Calculated properties

## Pb2HgO2Cl2 [C2/m]
HSE03 results
calculated band gap: 3.2 eV

## monoclinic Nb3VB4 [Pc]
HSE12s results
calculated band gap: 0.0 eV

## orthorhombic Y3Si [Pnma], (010) slab, 13.6 Å film
HSE12s results
calculated band gap: 0.0 eV

## orthorhombic Mg8Au3Bi2 [Cmmm], (010) slab, 21.9 Å film
r2SCAN results
calculated band gap: 0.0 eV

## monoclinic Sc2Se3 [P2_1/m], (010) slab, 9.5 Å film
r2SCAN+D3(BJ)-ATM results
calculated band gap: 1.5 eV
measured: bulk Sc2Se3 (Fddd): band gap 2.13 eV

## trigonal Nb4RuRhAl6 [P-3m1]
LDA results
calculated band gap: 0.0 eV

## tetragonal Ti2MoGe2 [P4/mbm], (101) slab, 12.3 Å film
r2SCAN+SOC results
calculated band gap: 0.0 eV

## monoclinic MnPt2Cu6 [C2/m], (100) slab, 21.0 Å film
LDA results
remark: not the ground state
calculated band gap: 0.0 eV